Simulation summary

ωB97M-V/SMD//B3LYP-D4 run on second intermediate in the aqueous cleavage of the Si-O bond of Si(OH)F2-OSiH3 (a cluster model of SiO2) by NH2OH (by its O), 3 further explicit waters, etchant at 1 mol/L, associative path; at this point: adduct finished: Si-O Wiberg bond order (bond to the leaving group) = 0.56, intrinsic atomic orbital charge on the central Si = 1.90 e, intrinsic atomic orbital charge on the leaving O = -1.04 e